Simulation summary

Crystal  System  Theory  Remark  Result
OH adsorbed on bare tetragonal SrTiO3(001), SrO-ended  coverage 0.83 per nm², intact  r2SCAN+rVV10  the real surface's reconstruction is left out  E_def,surf 0.71 eV; adsorbate distortion energy 0.01 eV; ΔE_int of the deformed adsorbate and slab -2.55 eV; nonlocal dispersion contribution to the adsorption energy -0.07 eV; ΔZPE of adsorption 0.11 eV; highest adsorbate harmonic frequency 3835 1/cm
Si(OEt)4 adsorbed on bare TiN(111), ending in Ti  coverage 0.68 per nm², intact  r2SCAN+rVV10  the slab's magnetism is unchecked; the slab's magnetism is probably much exaggerated; at best metastable, as a reacted form is lower in r2SCAN+rVV10  E_def,surf 0.13 eV; adsorbate distortion energy 1.90 eV; ΔE_int of the deformed adsorbate and slab -4.68 eV; nonlocal dispersion contribution to the adsorption energy -0.89 eV
MoO2Cl2/anatase TiO2(001) adsorption system with a bare substrate  0.78 intact molecules per nm²  r2SCAN+rVV10  partly dissociated, with a bond stretched by over 18%; the real surface's reconstruction is left out; the surface is metastable, as it has a lower form; a bond of the surface opens  E_def,surf 4.65 eV; adsorbate distortion energy 4.66 eV; ΔE_int of the deformed adsorbate and slab -12.98 eV; nonlocal dispersion contribution to the adsorption energy -0.47 eV; ΔZPE of adsorption 0.05 eV; highest adsorbate harmonic frequency 1008 1/cm
W(CO)6 on the pristine bixbyite Y2O3 (111) surface  0.52 intact molecules per nm²  r2SCAN+rVV10  -  E_def,surf 1.33 eV; adsorbate distortion energy 2.01 eV; ΔE_int of the deformed adsorbate and slab -5.47 eV; nonlocal dispersion contribution to the adsorption energy -0.59 eV
CoCp2 adsorbed on Si(111), with one Cl on each top Si atom  0.87 intact molecules per nm²  r2SCAN+rVV10  the gap nearly closes, so it's sensitive to the cell and method  E_def,surf 0.04 eV; adsorbate distortion energy 0.06 eV; ΔE_int of the deformed adsorbate and slab -0.92 eV; nonlocal dispersion contribution to the adsorption energy -0.36 eV